DFT results

Q: What does RPBE + Boltzmann transport give for β1-trinickel silicide (remark: the same calculation in r2SCAN missed its lab check)?
A: The electron mean free path at 295 K, as ρλ over the phonon-limited resistivity is 6.33 nm and the current-weighted electron mean free path at 295 K is 10.2 nm.

Task: estimate the optB88-vdW//rev-vdW-DF2 result for TaBr5 in Pnma (remark: not checked against measurements).
Answer: harmonic free energy of formation at 200 °C (from solid Ta and Br2 gas at 1 bar) -0.938 eV/atom, harmonic free energy of formation at 300 °C (from solid Ta and Br2 gas at 1 bar) -0.875 eV/atom and harmonic free energy of formation at 400 °C (from solid Ta and Br2 gas at 1 bar) -0.813 eV/atom

Q: What does RPBE ΔSCF on r²SCAN+rVV10 geometries give for a C atom (in C2H6N; bonded to 3 H and N; C-N 1.46 Å) of the adsorbed product of the step SiMe3(NMe2) → SiMe3* + NMe2* on O-precovered Ru(0001) (0.25 ML, hcp sites, 2×2) (coverage = 0.99/nm2) (remark: not checked against measurements; the product may have lower forms)?
A: The core-level C 1s binding-energy shift (relative to C bonded to 3 H and N in gaseous SiMe3(NMe2), after adding the adsorbate-free surface's work function) is -0.75 eV.

Task: estimate the transition-state theory on HSE06-D3(BJ)//r²SCAN+rVV10 with a ωB97M-V cluster correction result for the reaction O-H* + BCl3 → O-BCl2* + HCl (first ligand exchange) on Si(100)-(2×1):OH,H (1 OH + 1 H per dimer, all OH on one side of the row) (calculated in a cell of 1.18 square nanometers) (remark: r2SCAN+rVV10 missed its lab check on barriers).
Answer: log10 of the rate of crossing the barrier in s⁻¹ (from the gas at 1 Torr, per free site, 200 °C) 1.1, log10 of the rate of crossing the barrier in s⁻¹ (from the gas at 1 Torr, per free site, 300 °C) 1.0, log10 of the rate of crossing the barrier in s⁻¹ (from the gas at 1 Torr, per free site, 400 °C) 1.0, log10 of the rate constant of crossing the barrier in s⁻¹ (from the adsorbed state, 100 °C) -1.1, log10 of the rate constant of crossing the barrier in s⁻¹ (from the adsorbed state, 200 °C) 2.0 and log10 of the rate constant of crossing the barrier in s⁻¹ (from the adsorbed state, 300 °C) 3.9

Task: estimate the rev-vdW-DF2 result for O substituting for one Co atom at a depth of 4.1 Å in Al/Co-terminated CoAl(110) (O displaced from the lattice site after relaxation).
Answer: height of O above the clean surface's top atoms -3.30 Å, displacement of O from the lattice site 1.17 Å, distance from O to the nearest Co 1.94 Å, distance from O to the nearest Al 1.96 Å, Bader charge of O -1.67 e and largest displacement of a host atom 0.28 Å

Task: estimate the transition-state theory on r²SCAN+rVV10 result for the reaction Si-N + HCl → Si-Cl + H-N of one molecule with one Si-N bond in amorphous SiOCN with 11% H (modelled as Si40O40N18C10H14) (at one 1.74 Å bond picked as typical, with the attacked Si bonded to 3 O and 1 N, and the leaving N to 1 H and 2 Si at angles of 107° and 139° to the bond) (remark: not checked against measurements; the glass is a bond-switching model; the attacked bond doesn't fully break; no tunnelling or back reaction).
Answer: log10 of the prefactor in s⁻¹ (including the zero-point term, 900 °C) 12.0

Q: What does r²SCAN+rVV10 give for Cu substituting for Sc at the coincidence interface of Al3Sc(111) with two sheets of graphene (one solute atom per 0.87 nm², matched at 3:16 surface cells, rotated by 30°, graphene strained by 1.8% and 1.8%) (remark: not checked against measurements; an idealized interface, with no sites tried inside the graphene)?
A: The free-surface segregation energy from a substitutional site in bulk Al3Sc (negative if bound) (solute on the Al3Sc fracture surface) is -0.60 eV.

Q: What does r2SCAN give for AlN (wurtzite), Zn content 8.33% and Zr content 8.33% of cation sites (zero stress, one Al40Zn4Zr4N48 special quasirandom structure (SQS))?
A: The static permittivity perpendicular to c (at fixed strain) is 8.87 and the static permittivity along c (at fixed strain) is 11.76.